Computed values

Crystal; Symmetry; System; Theory; Remark; Result
Pt2Te3; No. 12; Bi_Pt (next to 6 Te), 1 of 12 replaced; GGA-PBEsol; -; density of states N(E) averaged over approximately EF ± 0.4 eV 0.407 states/eV per atom
ordered In0.5Ga0.5BAs2(0 1 0); No. 1; 7.4 Å thick film; r²SCAN; -; ionization energy 5.20 eV
CaLaInSn; No. 216; -; AM05; -; density of states N(E) averaged over approximately EF ± 0.4 eV 0.699 states/eV per atom
ordered Sn0.2Ge0.8S0.2Se0.8; No. 160; Pb_Sn, 1 of 4 replaced; HSE; doubtful: the k-points may have missed a band edge, or a crossing of bands; "calculated largest eigenvalue gap in the neighborhood of the Fermi level 0.624 eV; calculated E_LUMO − E_HOMO 0.624 eV"
NaLiTe; No. 62; Br_Te, 1 of 8 replaced; r2SCANh; -; "calculated largest eigenvalue gap in the neighborhood of the Fermi level 2.764 eV; calculated E_LUMO − E_HOMO 0.000 eV"
Zr2Ag3(1 0 0); No. 129; 3.5 Å thick film; HSE; -; calculated VBM–CBM gap 0.00 eV
V5Cu; Cmmm; (010) surface, 12.0 Å film; r2SCAN+rVV10; -; density of states N(E) averaged over approximately EF ± 0.2 eV 1.484 states/eV per atom
Zr5Zn4Ga; No. 123; -; SG4; doubtful: it includes the strain energy of another functional's geometry; formation energy per atom -0.34 eV atom⁻¹
Mg3Cd3Se4Te2; No. 156; Bi_Te (next to 4 Cd), 1 of 8 replaced; r²SCAN; -; substitution energy E_sub 1.91 eV
Hf2ZrC2; R-3m; -; rev-vdW-DF2; -; density of states N(E) averaged over approximately EF ± 0.4 eV 0.471 states/eV per atom
InGa5Sb6; No. 3; Si_Sb (next to 3 Ga and 1 In), 1 of 12 replaced; GGA-PBEsol; -; calculated E_LUMO − E_HOMO 0.000 eV
ordered Sn0.5Ge0.5; No. 8; neutral V_Ge (next to 1 Ge and 3 Sn), 36 atoms per supercell; r²SCAN; -; density of states N(E) averaged over approximately EF ± 0.4 eV 0.211 states/eV per atom